orthorhombic titanium molybdenum boride (TiMoB2) in Pmc21, #26
functional: r²SCAN
shear modulus: 223.8 GPa
Young modulus: 528 GPa

tetragonal calcium nitride (CaN2) in I4/mmm, #139
functional: r²SCAN
magnetic moment: 0.00 μ_B/atom

CaMnGeO4 in Pnma
functional: r²SCAN+U
average volume per atom: 13.5 Å³ per atom

Ho3ScO6 in Ia-3
functional: r²SCAN+rVV10
heat of formation: -3.95 eV/atom

cubic zirconium vanadium carbide (Zr3V3C) in Fd-3m, #227
functional: r²SCAN
density: 6.26 g/cm^3
energy above the convex hull of competing phases: 87 meV atom⁻¹
cohesive energy: 5.76 eV/atom
electronic density of states at the Fermi level N(EF): 0.82 per eV per atom

monoclinic magnesium vanadium oxide (Mg5VO6) in C2/m, #12
functional: HSE
calculated band gap: 3.24 eV

Cu2OF2 in Fddd
functional: the RPA on the spins' coupling (on r²SCAN+U's orbitals)
RPA ferromagnetic stabilization energy: -6 meV per magnetic atom

orthorhombic Mn(BF4)2 in Pnma, #62
functional: r²SCAN+U
heat of formation: -3.07 eV/atom

triclinic lithium chromium molybdenum oxide (LiCr2Mo3O12) in P-1, #2
functional: r²SCAN+DMFT at 600 K
magnetic-ion character at the poorer band edge in DMFT, set to 0 if gapless or if a wide band determines the gap: 0.00 %

orthorhombic H2S in Pbcm, #57
functional: r²SCAN+D4
bulk modulus: 7 GPa

tetragonal La8Ge5Se in I-4, #82, (103)-oriented surface
functional: r²SCAN
surface energy γ: 0.94 J/m2

orthorhombic InO(OH) in Pmn21, #31, (010)-oriented surface
functional: r²SCAN
surface energy γ: 0.86 J/m2

cubic niobium nickel carbide (Nb3Ni3C) in Fd-3m, #227, (100)-oriented surface
functional: r²SCAN
surface energy γ: 2.67 J/m2

Ca2Al3Si in R-3m
functional: r²SCAN
bulk modulus: 66 GPa

triclinic iron oxide (Fe11O12) in P-1, #2
functional: r²SCAN+U+rVV10
density: 5.69 g/cm^3
energy above the convex hull of competing phases: 34 meV atom⁻¹

tetragonal Mn-Cu-Al compound MnCuAl2 in P4/mmm, #123
functional: r²SCAN
magnetic moment: 0.00 μ_B/atom

hexagonal Re-Co compound Re3Co in P63/mmc, #194
functional: r²SCAN
shear modulus: 178 GPa
Young modulus: 457 GPa

monoclinic Cs2Ca2TeO6 in C2/m, #12, (001)-oriented surface
functional: r²SCAN
ionization potential: 2.38 eV

monoclinic yttrium ruthenium oxide (Y5Ru2O12) in C2/m, #12
functional: r²SCAN
average volume per atom: 13.1 Å³ per atom

monoclinic RbTlGeS3 in C2/m, #12
functional: r²SCAN+rVV10
average volume per atom: 28.3 Å³ per atom

tetragonal silver zinc aluminum telluride (AgZn2AlTe4) in I-42m, #121
functional: r²SCAN+rVV10
magnetic moment: 0.00 μ_B/atom

MgFeCrO4 in Imma, transition: Curie
functional: HSE06 fit to orders
Curie–Weiss temperature ΘCW from a spin-model fit to HSE06 energies of magnetic orders: -122 K

triclinic Li11Mn12(BO3)12 in P1, #1
functional: r²SCAN+U
remark: the magnetic order is undecided
largest site-resolved magnetic moment: 4.15 Bohr magnetons
net magnetization: 0.02 T
ferromagnetic stabilization energy relative to the lowest competing magnetic order: -14 meV per magnetic atom

YZr4N4 in I4/m, (310) surface
functional: r²SCAN
surface energy γ: 1.46 J/m2